formula  symmetry  system  functional  remark  highest zone-center phonon frequency [cm⁻¹]
ZrAuZn2 intermetallic  P4/mmm  -  PET-OMAD-S (machine-learned potential)  without LO-TO splitting  219
NaLaIn2Br6  R3  -  DFT (PBEsol)  without LO-TO splitting  158
Ba2Lu2O5  P4/mmm  -3% biaxial strain in the (001) plane  r²SCAN+D4  without LO-TO splitting  703
strontium gallium oxide SrGa2O4  P21  -  HSE06 hybrid DFT  without LO-TO splitting  795
tungsten phosphide W2P  I4/mcm  using the W2B cell parameters  DFT (PBEsol)  without LO-TO splitting  521
Nb3Co  Fm-3m  -  DFT (PBEsol)  without LO-TO splitting  238
PbP  R3m  -  r²SCAN+rVV10  without LO-TO splitting  261
LiMgLaPd2  I-4m2  +1.6% uniaxial strain along [100], other dimensions held  PET-OMAD-S (machine-learned potential)  without LO-TO splitting  383
SrCaBi4O8  Cm  +2.4% biaxial strain in the (100) plane, other dimensions held  r²SCAN+D3(BJ)  without LO-TO splitting  685
Zn5Se4Te  I-4m2  biaxially strained by +2% in the (100) plane  HSE06 hybrid DFT  without LO-TO splitting  230
hafnium titanium selenide HfTiSe4  P2/m  -  r²SCAN+D3(BJ)  without LO-TO splitting  276
Al5NP3As  Imm2  -  DFT (PBEsol)  without LO-TO splitting  509
Na2TaBiO6  R3  +1.6% biaxial strain in the (10-10) plane, other dimensions held  DFT (PBEsol)  without LO-TO splitting  772
Na2Ga2SSe3  C2  -  DFT (PBEsol)  without LO-TO splitting  350
In4Ga2P3As3  P3m1  under 3 GPa  HSE06 hybrid DFT  without LO-TO splitting  386
Pb3ZrTi2O9  P4mm  -  DFT (PBEsol)  doubtful: it relaxed to a cell whose proportions differ from the given one's by over 8%; without LO-TO splitting  818